Calculated properties

1. In-Ga-O in the amorphous phase (In:Ga at. ratio 1:5), O atom (bonded to 3 Ga; 2.84 Å from the defect) at an O vacancy with one H 3.2 Å away (charge -1; as H on metal; the missing O was bonded to 3 Ga; the metals nearest to the vacant site are Ga at 1.6 Å, In at 1.8 Å, Ga at 2.1 Å, Ga at 3.1 Å and Ga at 3.4 Å): r²SCAN (remark: such values missed their lab check; a learned potential made the glass; metals trap two of the electrons, and in HSE06 such forms are almost never as stable as charge +1) quadrupole coupling C_Q of ¹⁷O 6.67 MHz, field-gradient asymmetry η 0.58